Compound; System; Functional; Remark; Calculated band center of the majority-spin Be p states within the gap relative to E_VBM [eV]; Calculated bottom of the Be p in-gap level in the majority-spin channel, referenced to the valence band maximum [eV]; Calculated highest energy of the majority-spin Be p-like gap state above the top of the valence band [eV]; Fractional occupation of the in-gap Be p level in the majority spin channel [%]; Localisation on Be of the majority-spin Be p defect level in the gap [%]
beryllium-doped 4H-SiC (P6_3mc) containing 3.0×10²¹ cm⁻³ of substitutional Be_C (6.25% of that sublattice); periodic neutral impurity centers of 3m symmetry, pseudo-cubic site with a first shell of 4 Si, pristine r2SCAN lattice vectors, non-SOC calculation; HSE06 on r2SCAN geometries; "not checked against measurements; another form is close in energy, and other methods may prefer it; the valence band edge is ill-defined"; 0.58; 0.20; 0.83; 100; 29